Computed values

According to r2SCAN on HSE06 geometries, a pair made of an oxygen interstitial and a substitutional aluminum impurity (O_i–Al_Si) in diamond cubic silicon (charge 0, spin 1/2, about Cs symmetry, nucleus: Si with 4 Si at 2.36 to 2.37 Å, 3.66 Å from the atom with the most spin, mean of 2 alike) (remark: this charge is never the stable one; probably depends on the cell's size; sensitive to the k-mesh; the isotropic part lacks core polarization) has an A_iso(²⁹Si) of -8.41 MHz and an A_dip(²⁹Si) (A∥ = A_iso + 2A_dip) of -3.34 MHz.

At the r2SCAN on HSE06 geometries level, a pair made of a hydrogen interstitial and a carbon vacancy defect (H_i–Vac_C) in 4H-silicon carbide (4H polytype, charge 0, spin 1/2, on the quasi-cubic site of C, about Cs symmetry, nucleus: Si with 4 C at 1.87 to 1.90 Å, 3.02 Å from the atom with the most spin, mean of 2 alike) (remark: the isotropic part lacks core polarization) shows an A_iso(²⁹Si) of -16.7 MHz and an A_dip(²⁹Si) (A∥ = A_iso + 2A_dip) of -1.64 MHz.